First-principles data

Formula	Space group	System	Theory	Remark	Net spin moment of the cell [μB]	Largest spin moment on one atom [μB]
half-Heusler GePtTi	-	Bi-for-Pt substitution (Bi_Pt), 25% Bi-doped	DFT-PBEsol	-	3.092	0.580
monoclinic AsB6P5	Cm, #8	neutral P vacancy (V_P) (site 1 of 5), cell size N_atoms = 24	r²SCAN+rVV10	-	1	0.334
monoclinic CsN9Sr	C2/c, #15	neutral Sr vacancy (V_Sr), cell size N_atoms = 44	r²SCAN+D3(BJ)	-	2	0.179
hexagonal FHLa2Se2	P-6m2, #187	neutral La vacancy (V_La) (next to 3 F), cell size N_atoms = 24	DFT (LDA)	doubtful: the moment doesn't fit the electron count, so bands are partly filled on this k-mesh	0.542	0.068
tetragonal Cu6NbSe8Ta	I-4m2, #119	Sb-for-Se substitution (Sb_Se) (next to 3 Cu and 1 Ta), substituted fraction x = 1/16	DFT-HSE06	doubtful	0.000	0.000
Lu2Si2O7	C2/m	Cu substituting for Si, 1 in 6	GAM	-	3	0.972
trigonal BaFeO6Te	P312, #149	neutral O vacancy (V_O), cell size N_atoms = 27	r²SCAN+rVV10	-	14	4.019
In3Ga2N5	Cm	neutral In vacancy (site 1 of 3), 30-atom cell	DFT-PBEsol	doubtful: the moment doesn't fit the electron count, so bands are partly filled on this k-mesh	2.78	0.507
B1 cerium monoantimonide	-	Bi-for-Sb substitution (Bi_Sb), substituted fraction x = 1/16	rMS-RPBEl	doubtful: the run may have ended in a false, metastable or unconverged electronic or spin state	13.79	0.808
trigonal Cd2MgSe6Zn3	P3m1, #156	neutral Cd vacancy (V_Cd) (site 2 of 2), cell size N_atoms = 36	PBEsol0	doubtful	0.500	0.087
monoclinic GeNaO5Sb	C2/c, #15	Al-for-Ge substitution (Al_Ge), substituted fraction x = 1/6	r²SCAN+D3(BJ)	-	1	0.207
CdHgS2	R-3m	Au substituting for Hg, 1 in 7	DFT-HSE06	doubtful	0.250	0.028
Bi2GeO5	Cm	As substituting for O (site 3 of 4), 1 in 20	DFT-PBEsol	-	1	0.353
orthorhombic Cu3PSe4 (copper selenophosphate)	Pmn2_1, #31	Mn-for-Cu substitution (Mn_Cu) (site 2 of 2), substituted fraction x = 1/12	BLYP	-	4.074	4.157
cubic F6GaK2Li	Fm-3m, #225	Zn-for-Ga substitution (Zn_Ga), substituted fraction x = 1/4	TASK	-	1	0.259
orthorhombic CsH2I	Pmmn, #59	S-for-I substitution (S_I), substituted fraction x = 1/8	DFT-PBEsol	-	1	0.426
orthorhombic CsFH2Na2	Immm, #71	neutral F vacancy (V_F), cell size N_atoms = 30	r²SCAN+D4	-	1	0.024
β-bismuth orthoniobate	-	Sr-for-Bi substitution (Sr_Bi) (6-fold site), substituted fraction x = 1/4	DFT-PBEsol	doubtful: the moment doesn't fit the electron count, so bands are partly filled on this k-mesh	0.556	0.077
rhombohedral FeLa2LiO6	R-3, #148	Se-for-Fe substitution (Se_Fe), substituted fraction x = 1/4	N12	not the ground state	7.999	2.002
RbGeFBr2	P21/m	Ga substituting for Ge, 1 in 6	DFT-r2SCAN	-	1	0.142
chalcopyrite copper aluminium ditelluride	-	Ni-for-Cu substitution (Ni_Cu), substituted fraction x = 1/8	DFT-HSE06	-	1	0.921
rhombohedral Al6C3N2	R-3m, #166	Se-for-N substitution (Se_N), substituted fraction x = 1/8	optB88-vdW	doubtful	0.125	0.003
tetragonal Al2As2InN	I-4m2, #119	neutral N vacancy (V_N), cell size N_atoms = 30	DFT-HSE06	doubtful	0.250	0.011
alpha-Cl3NY2	-	S-for-Cl substitution (S_Cl) (3-fold site), substituted fraction x = 1/12	mBEEF	-	1.001	0.520